Computed values

Calculations on C5Ta2VW2 (I4/mmm) with HSE12s yield a density of states within about 0.4 eV of the Fermi level of 0.383 states/eV per atom.